Computed values

La2CuGaS5 (lanthanum copper gallium sulfide) (Cmc21) by r2SCAN => absolute value of eQV_zz/h at the gallium nucleus 10.6 MHz, highest-frequency Ga NQR line 6.07 MHz
Ga2CrVO6 (gallium chromium vanadium oxide) (R3) by r2SCAN+U => absolute value of eQV_zz/h at the vanadium nucleus 11.3 MHz, highest-frequency V NQR line 2.43 MHz